According to r²SCAN, Ca2BiSnO6 in R3 has a Sn–O nearest-neighbor distance of 2.05 Å, a Bi–O nearest-neighbor distance of 2.18 Å and a Ca–O nearest-neighbor distance of 2.32 Å.